DFT results

formula; system; method; remark; result
isolated slab with 6 metal-atom layers built from bulk P21/c Hf₀.₅Zr₀.₅O₂ in the (001) orientation; Hf and Zr in alternate planes, 2×1 cell, bare, doped with 1 La for Hf and 1 interstitial H per 53 Å² cell, dopants in the middle layers; LDA on r2SCAN+rVV10 geometries; not checked against measurements; dopant formation energy with H₂O and hexagonal La₂O₃ as sources and monoclinic HfO₂ as sink 0.032 eV per La
vacuum-separated ZrO₂ (100) slab containing 6 cation planes and constructed from the non-centrosymmetric orthorhombic structure (space group Pca2_1); polar axis c, 1×2 cell, bare, doped with 1 La for Zr and 1 F for O per 51 Å² cell, dopants in the second cation layer; LDA on r2SCAN+rVV10 geometries; not checked against measurements; "solution energy of La taking up hexagonal La₂O₃ and HF and giving off monoclinic ZrO₂ and H₂O -1.251 eV per La; Δ(E_vac,near − E_vac,far) on doping (faces near to and far from the dopants) 0.50 eV"
isolated slab with 6 metal-atom layers built from bulk P21/c HfO₂ in the (1̄11) orientation; with 2 H2O taken up on each face, doped with 1 La for Hf and 1 interstitial H per 44 Å² cell, dopants in the second cation layer; one-shot HSE06 on r2SCAN+rVV10 orbitals and geometries; not checked against measurements; dopant formation energy with H₂O and hexagonal La₂O₃ as sources and monoclinic HfO₂ as sink 1.052 eV per La